Simulation summary

DFT-PBEsol predicts that Fe substituting for Cu (Fe_{Cu}) (site 1 of 5) in Bi3Sn3Cu5Au (P3m1, No. 156) (1 in 15) has a DOS within ~0.4 eV of E_F of 0.447 states/eV per atom, an electron spin polarization in an energy window around E_F of -10.67 %, a net magnetic moment of the simulation cell (spin only) of 2.271 Bohr magnetons and a maximum site-projected spin moment of 2.020 Bohr magnetons. DFT-PBEsol gives a neutral Sn-on-Ag antisite defect (Sn_{Ag}) (site 1 of 2) in SnInAg6 (P-6m2, No. 187) (24-atom cell) (remark: doubtful) a DOS within ~0.4 eV of E_F of 0.295 states/eV per atom. optB88-vdW predicts that a neutral missing Ba atom (v_{Ba}) (site 1 of 2) in Sn2LaBa3O9 (P-3m1, No. 164) (30-atom cell) has a DOS within ~0.4 eV of E_F of 0.812 states/eV per atom. AM05 gives Zr3GeN (Cmcm, No. 63) a DOS within ~0.4 eV of E_F of 0.481 states/eV per atom. DFT-r2SCAN predicts that Ge at a substitutional site (Ge_{Co}) in hcp cobalt (P6_3/mmc, No. 194) (1 in 36) has a DOS within ~0.4 eV of E_F of 0.832 states/eV per atom, an electron spin polarization in an energy window around E_F of -66.49 % and a maximum site-projected spin moment of 1.855 Bohr magnetons. DFT-HSE06 predicts that Cu substituting for Fe (Cu_{Fe}) in Ir4Fe (C2/m, No. 12) (1 in 6) has a DOS within ~0.4 eV of E_F of 0.537 states/eV per atom, an electron spin polarization in an energy window around E_F of -0.40 %, a net magnetic moment of the simulation cell (spin only) of 3.715 Bohr magnetons and a maximum site-projected spin moment of 3.627 Bohr magnetons. HSEsol gives Zr substituting for U (Zr_{U}) in FeUC2 (P4/nmm, No. 129) (1 in 8) a DOS within ~0.4 eV of E_F of 0.405 states/eV per atom. DFT-r2SCAN predicts that D022 HfGa3 (I4/mmm) has a DOS within ~0.4 eV of E_F of 0.253 states/eV per atom. GAM predicts that Ti substituting for Mo (site 1 of 8) in Ta3WMo8 (P1) (1 in 16) has a DOS within ~0.4 eV of E_F of 0.561 states/eV per atom. r²SCAN+SOC gives Al substituting for Ti (Al_{Ti}) in titanium(II) sulfide (P-6m2, No. 187) (1 in 18) a DOS within ~0.4 eV of E_F of 0.327 states/eV per atom. LDA (VWN) predicts that Fe substituting for Ir (Fe_{Ir}) in SnRhIrHf (I-4m2, No. 119) (20% Fe) (remark: doubtful: the average over energy may be far from the value at the Fermi level itself, and can even change the other way) has a DOS within ~0.4 eV of E_F of 0.435 states/eV per atom. mBEEF gives Al5Ag3 (P-4m2, No. 115) a DOS within ~0.4 eV of E_F of 0.358 states/eV per atom. SOGGA predicts that Ru substituting for Pt in A15 Nb3Pt (Pm-3n) (12.5% Ru) has a DOS within ~0.4 eV of E_F of 1.035 states/eV per atom. PBEsol+U predicts that a neutral Ru vacancy in Ba2TiRuO6 (Fm-3m) (40-atom cell) (remark: doubtful: the average over energy may be far from the value at the Fermi level itself, and can even change the other way) has a DOS within ~0.4 eV of E_F of 0.512 states/eV per atom. DFT-HSE06 predicts that GaMg5Pt4 (C2/m, No. 12) has a DOS within ~0.4 eV of E_F of 0.354 states/eV per atom and a Pt2Mg3–Pt2Ga3 mixing energy (P-3m1 endmembers as reference) of -9.354 meV/atom. optB88-vdW gives a neutral Zr vacancy (13-fold site) in Zr6PdBi2 (P31m) (27-atom cell) a DOS within ~0.4 eV of E_F of 0.956 states/eV per atom. DFT (LDA) gives GaIr6Ru (P4/mmm, No. 123) a DOS within ~0.4 eV of E_F of 0.718 states/eV per atom. DFT-PBEsol predicts that Mn2Pd3Ag6 (C2/m) has a DOS within ~0.4 eV of E_F of 0.399 states/eV per atom, an electron spin polarization in an energy window around E_F of -27.85 % and a maximum site-projected spin moment of 4.059 Bohr magnetons. DFT-PBEsol predicts that Sb substituting for Nb (Sb_{Nb}) (site 2 of 2) in SnNb3S6 (P6_322, No. 182) (1 in 12) has a DOS within ~0.4 eV of E_F of 0.324 states/eV per atom. DFT-r2SCAN predicts that In5Ti2Zr (I4/mmm, No. 139) has a DOS within ~0.4 eV of E_F of 0.517 states/eV per atom. DFT-HSE06 gives a neutral missing N atom (v_{N}) in Al2Hf6N (Fm-3m, No. 225) (36-atom cell) a DOS within ~0.4 eV of E_F of 0.605 states/eV per atom. DFT-HSE06 predicts that a neutral Bi self-interstitial (Bi_{i}) in Bi2Sn2Ca (Cmcm, No. 63) (30-atom cell) has a DOS within ~0.4 eV of E_F of 0.419 states/eV per atom. revTPSS predicts that Pd substituting for Cu (Pd_{Cu}) in ZnCu2Sc3 (P4/mmm, No. 123) (25% Pd) has a DOS within ~0.4 eV of E_F of 0.792 states/eV per atom. DFT-PBEsol predicts that Ga substituting for B in PdNi2B (Cmcm) (1 in 6) has a DOS within ~0.4 eV of E_F of 0.780 states/eV per atom.